crystal; case; functional; remark; result
non-crystalline In–Ga–Zn oxide with [In]:[Ga]:[Zn] = 3:2:1; "Zn atom (neighbours O at 1.90, 2.05 and 2.08 Å; H at 1.66 Å; nearest metal Zn at 2.81 Å; 1.66 Å from the defect) at an O vacancy holding one H (charge -1; as H on metal; the missing O was bonded to 1 In, 1 Ga and 1 Zn; nearest metals In at 1.9 Å, Ga at 2.0 Å, Zn at 2.4 Å, In at 2.5 Å and Ga at 3.0 Å)"; HSE06 on r2SCAN geometries; "such values missed their lab check; a learned potential made the glass; it may ionize in a larger cell; metals trap two of the electrons, and in HSE06 such forms are almost never as stable as charge +1; includes a lasting rearrangement of the glass"; "⁶⁷Zn quadrupole coupling constant (C_Q) 30.1 MHz; η_Q 0.49"
amorphous In-Zn mixed oxide with a molar In-to-Zn ratio of 1:2; "Zn atom (bonded to 4 O; 3.18 Å from the defect) at an O vacancy holding one H (charge -1; as H on metal; the missing O was bonded to 4 Zn; nearest metals Zn at 1.7 Å, Zn at 1.7 Å, Zn at 1.9 Å, Zn at 2.3 Å and Zn at 3.2 Å)"; r2SCAN meta-GGA; "such values missed their lab check; a learned potential made the glass; it may ionize in a larger cell; metals trap two of the electrons, and in HSE06 such forms are almost never as stable as charge +1"; "⁶⁷Zn quadrupole coupling constant (C_Q) -21.1 MHz; η_Q 0.12"
amorphous In-Ga-Zn oxide (In:Ga:Zn = 2:1:3); "Zn atom (bonded to 4 O; 2.66 Å from the defect) at an O vacancy holding two H (charge 0; as two H on metals; the missing O was bonded to 4 In; nearest metals In at 2.2 Å, In at 2.3 Å, In at 2.4 Å, In at 2.8 Å and Zn at 3.0 Å)"; r2SCAN meta-GGA; "such values missed their lab check; a learned potential made the glass; the sign means little, as η is near 1"; "⁶⁷Zn quadrupole coupling constant (C_Q) -24.4 MHz; η_Q 0.93"
non-crystalline In–Ga–Zn oxide with [In]:[Ga]:[Zn] = 1:1:4; "Zn atom (bonded to 4 O; 3.97 Å from the defect) at an O vacancy (charge 0; the missing O was bonded to 1 In and 2 Zn; nearest metals Zn at 1.6 Å, Zn at 1.7 Å, In at 1.8 Å, Zn at 2.8 Å and In at 3.0 Å)"; HSE06 on r2SCAN geometries; "such values missed their lab check; a learned potential made the glass; the sign means little, as η is near 1"; ⁶⁷Zn quadrupole coupling constant (C_Q) -12.9 MHz
amorphous In-Zn mixed oxide with a molar In-to-Zn ratio of 2:1; "Zn atom (bonded to 4 O; 2.08 Å from the defect) at an O vacancy (charge 0; the missing O was bonded to 2 In and 1 Zn; nearest metals In at 1.5 Å, In at 1.9 Å, Zn at 2.1 Å, Zn at 3.6 Å and In at 3.6 Å)"; LAK on r2SCAN geometries; "such values missed their lab check; a learned potential made the glass; includes a lasting rearrangement of the glass"; ⁶⁷Zn quadrupole coupling constant (C_Q) -20.4 MHz
amorphous Ga-Zn mixed oxide with a molar Ga-to-Zn ratio of 1:2; "Zn atom (bonded to 4 O; 2.68 Å from the defect) at interstitial H (charge +1; as a hydroxyl; nearest metals Ga at 2.2 Å, Ga at 2.4 Å, Zn at 2.5 Å, Zn at 2.7 Å and Zn at 2.9 Å)"; r2SCAN meta-GGA; "such values missed their lab check; a learned potential made the glass; the sign means little, as η is near 1"; "⁶⁷Zn quadrupole coupling constant (C_Q) -23.2 MHz; η_Q 0.98"
amorphous Ga-Zn oxide (Ga:Zn = 2:1); "Zn atom (neighbours O at 1.89, 1.91 and 1.92 Å; nearest metal Zn at 3.05 Å; 2.2 Å from the defect) at an O vacancy (charge +2; the missing O was bonded to 2 Ga and 1 Zn; nearest metals Zn at 2.2 Å, Ga at 2.7 Å, Ga at 3.3 Å, Ga at 3.5 Å and Zn at 3.5 Å)"; r2SCAN meta-GGA; "such values missed their lab check; a learned potential made the glass"; "⁶⁷Zn quadrupole coupling constant (C_Q) 47.3 MHz; η_Q 0.14"
amorphous Ga-Zn mixed oxide with a molar Ga-to-Zn ratio of 1:1; "Zn atom (bonded to 4 O; 2.82 Å from the defect) at interstitial H (charge -1; as H on metal; nearest metals Zn at 1.7 Å, Zn at 1.7 Å, Zn at 2.8 Å, Zn at 3.1 Å and Ga at 3.2 Å)"; HSE06 on r2SCAN geometries; "such values missed their lab check; a learned potential made the glass; usually not the lowest form at this charge"; ⁶⁷Zn quadrupole coupling constant (C_Q) -22.1 MHz
amorphous In-Zn mixed oxide with a molar In-to-Zn ratio of 1:5; "Zn atom (bonded to 4 O; to 5 O without the defect; 3.19 Å from the defect) at interstitial H (charge -1; as a hydroxyl; nearest metals Zn at 2.4 Å, Zn at 2.4 Å, Zn at 2.5 Å, Zn at 2.6 Å and Zn at 2.6 Å)"; LAK on r2SCAN geometries; "such values missed their lab check; a learned potential made the glass; it may ionize in a larger cell; metals trap two of the electrons, and in HSE06 such forms are almost never as stable as charge +1; includes a lasting rearrangement of the glass"; ⁶⁷Zn quadrupole coupling constant (C_Q) -18.0 MHz
non-crystalline In–Ga–Zn oxide with [In]:[Ga]:[Zn] = 2:1:2; "Zn atom (bonded to 4 O; 3.80 Å from the defect) at an O vacancy with one H 2.2 Å away (charge -1; as H on metal; the missing O was bonded to 1 In and 3 Zn; the metals nearest to the vacant site are Zn at 1.5 Å, In at 1.9 Å, Zn at 2.4 Å, Zn at 2.5 Å and Zn at 3.7 Å)"; LAK on r2SCAN geometries; "such values missed their lab check; a learned potential made the glass; metals trap two of the electrons, and in HSE06 such forms are almost never as stable as charge +1"; ⁶⁷Zn quadrupole coupling constant (C_Q) -17.0 MHz
amorphous Ga-Zn mixed oxide with a molar Ga-to-Zn ratio of 1:5; Zn atom (bonded to 4 O at 1.90 to 2.07 Å), pristine structure from quench run 7; HSE06 on r2SCAN geometries; "such values missed their lab check; a learned potential made the glass"; ⁶⁷Zn quadrupole coupling constant (C_Q) 24.1 MHz
non-crystalline In–Ga–Zn oxide with [In]:[Ga]:[Zn] = 1:3:6; Zn atom (bonded to 4 O at 1.93 to 2.02 Å) (the higher in coupling of 2 such), pristine structure from quench run 5; r2SCAN meta-GGA; "such values missed their lab check; a learned potential made the glass"; "⁶⁷Zn quadrupole coupling constant (C_Q) 26.3 MHz; η_Q 0.34"
amorphous In-Zn mixed oxide with a molar In-to-Zn ratio of 1:1; "Zn atom (bonded to 4 O and 1 H; to 5 O without the defect; 2.21 Å from the defect) at an O vacancy holding two H (charge 0; as two H on metals; the missing O was bonded to 2 In and 2 Zn; nearest metals Zn at 2.0 Å, In at 2.1 Å, Zn at 2.5 Å, In at 2.7 Å and In at 3.4 Å)"; r2SCAN meta-GGA; "such values missed their lab check; a learned potential made the glass; the structure isn't a minimum in HSE06"; "⁶⁷Zn quadrupole coupling constant (C_Q) 20.9 MHz; η_Q 0.67"
amorphous InGaZnO4 cooled from the melt at 270 K/ps; "Zn atom (bonded to 3 O; 3.97 Å from the defect) at an O vacancy with one H 4.0 Å away (charge +1; as H on metal; the missing O was bonded to 1 In and 2 Zn; the metals nearest to the vacant site are Zn at 1.8 Å, In at 2.2 Å, Zn at 2.3 Å, In at 2.8 Å and Ga at 3.1 Å)"; HSE06 on r2SCAN geometries; "such values missed their lab check; a learned potential made the glass; includes a lasting rearrangement of the glass"; ⁶⁷Zn quadrupole coupling constant (C_Q) 38.7 MHz
non-crystalline In–Ga–Zn oxide with [In]:[Ga]:[Zn] = 2:3:1; "Zn atom (bonded to 4 O; 3.18 Å from the defect) at interstitial H (charge -1; as H on metal; nearest metals In at 1.9 Å, In at 2.0 Å, Ga at 2.7 Å, In at 3.1 Å and Zn at 3.2 Å)"; HSE06 on r2SCAN geometries; "such values missed their lab check; a learned potential made the glass; usually not the lowest form at this charge; includes a lasting rearrangement of the glass"; ⁶⁷Zn quadrupole coupling constant (C_Q) 20.6 MHz
amorphous In-Zn mixed oxide with a molar In-to-Zn ratio of 1:3; "Zn atom (bonded to 4 O; 3.35 Å from the defect) at an O vacancy holding two H (charge 0; as two H on metals; the missing O was bonded to 4 Zn; nearest metals Zn at 1.7 Å, Zn at 2.0 Å, Zn at 2.5 Å, Zn at 3.1 Å and Zn at 3.4 Å)"; LAK on r2SCAN geometries; "such values missed their lab check; a learned potential made the glass; includes a lasting rearrangement of the glass"; ⁶⁷Zn quadrupole coupling constant (C_Q) -19.5 MHz
non-crystalline In–Ga–Zn oxide with [In]:[Ga]:[Zn] = 1:4:1; Zn atom (bonded to 5 O at 1.97 to 2.10 Å), pristine structure from quench run 7; HSE06 on r2SCAN geometries; "such values missed their lab check; a learned potential made the glass"; ⁶⁷Zn quadrupole coupling constant (C_Q) 10.6 MHz
amorphous In-Ga-Zn oxide (In:Ga:Zn = 2:1:1); "Zn atom (bonded to 4 O; 3.74 Å from the defect) at an O vacancy with one H 3.1 Å away (charge -1; as H on metal; the missing O was bonded to 1 Ga and 2 Zn; the metals nearest to the vacant site are Zn at 1.6 Å, Ga at 1.6 Å, Zn at 2.2 Å, Zn at 2.6 Å and In at 3.3 Å)"; LAK on r2SCAN geometries; "such values missed their lab check; a learned potential made the glass; the structure isn't a minimum in HSE06; it may ionize in a larger cell; metals trap two of the electrons, and in HSE06 such forms are almost never as stable as charge +1"; ⁶⁷Zn quadrupole coupling constant (C_Q) 21.6 MHz
amorphous Ga-Zn mixed oxide with a molar Ga-to-Zn ratio of 5:1; "Zn atom (bonded to 4 O; to 5 O without the defect; 3.56 Å from the defect) at an O vacancy holding one H (charge -1; as H on metal; the missing O was bonded to 3 Ga; nearest metals Ga at 1.8 Å, Ga at 1.8 Å, Ga at 1.9 Å, Zn at 3.6 Å and Ga at 3.6 Å)"; HSE06 on r2SCAN geometries; "such values missed their lab check; a learned potential made the glass; metals trap two of the electrons; the sign means little, as η is near 1"; ⁶⁷Zn quadrupole coupling constant (C_Q) -23.1 MHz
non-crystalline In–Ga–Zn oxide with [In]:[Ga]:[Zn] = 1:2:1; "Zn atom (bonded to 4 O; 2.33 Å from the defect) at interstitial H (charge -1; as a hydroxyl; nearest metals Zn at 2.3 Å, Zn at 2.4 Å, Ga at 2.6 Å, Zn at 2.8 Å and Ga at 3.1 Å)"; HSE06 on r2SCAN geometries; "such values missed their lab check; a learned potential made the glass; metals trap two of the electrons, and in HSE06 such forms are almost never as stable as charge +1"; ⁶⁷Zn quadrupole coupling constant (C_Q) 27.5 MHz
non-crystalline In–Ga–Zn oxide with [In]:[Ga]:[Zn] = 5:1:6; "Zn atom (bonded to 4 O; to 5 O without the defect; 3.89 Å from the defect) at interstitial H (charge -1; as a hydroxyl; nearest metals In at 2.6 Å, In at 2.6 Å, In at 2.6 Å, Ga at 2.7 Å and Zn at 2.9 Å)"; LAK on r2SCAN geometries; "such values missed their lab check; a learned potential made the glass; it may ionize in a larger cell; metals trap two of the electrons, and in HSE06 such forms are almost never as stable as charge +1; includes a lasting rearrangement of the glass; the sign means little, as η is near 1"; ⁶⁷Zn quadrupole coupling constant (C_Q) -15.7 MHz